formula  space group  system  method  remark  result
zinc indium selenide  No. 111  (001) in-plane biaxial strain of -2%  PET-OMat-S (machine-learned potential)  without LO-TO splitting  highest-frequency Γ mode without LO–TO splitting 208 cm^-1
V4GaSiC2  No. 187  -  r²SCAN  -  density of states within about 0.2 eV of the Fermi energy 0.487 states/eV per atom
Ca4RuIrRh2N4  No. 69  -  r²SCAN+SOC  -  average volume per atom 16 Å³/atom
Mg2NbPd3  No. 123  (100) in-plane biaxial strain of -1%  MACE-MPA-0 (machine-learned potential)  -  lowest zone-center optical phonon frequency (negative if imaginary) 76.04 cm^-1
Ge5Si3  Cm  -1% biaxial strain in the (010) plane  PET-OMat-S (machine-learned potential)  -  lowest zone-center optical phonon frequency (negative if imaginary) 67.87 cm^-1
BaRh3Al2  No. 191  constrained to the BaRh3Sn2 lattice  WC  doubtful: the k-mesh, or the interpolation on it, may be too coarse  density of states within about 0.2 eV of the Fermi energy 0.561 states/eV per atom
CeSH  No. 194  constrained to the CeSeH lattice  r²SCAN  -  net magnetization 0.3 Bohr magnetons per atom
ordered Sn0.5Ge0.5O2  No. 119  (001) in-plane biaxial strain of +1%  r²SCAN  -  strain along the (001) plane normal -1.026 %
Li2CdGeSe2Te2  No. 5  -  TPSS  -  average volume per atom 28 Å³/atom
BaBi  No. 189  -  GGA-PBEsol  without LO-TO splitting  highest-frequency Γ mode without LO–TO splitting 108 cm^-1
SnCd3STe3  No. 6  constrained to the SnGe3STe3 lattice  HSE  -  density of states within about 0.2 eV of the Fermi energy 0.096 states/eV per atom
LaPtIn3  No. 107  (001) in-plane biaxial strain of +2%  GGA-PBEsol  -  density of states within about 0.2 eV of the Fermi energy 0.501 states/eV per atom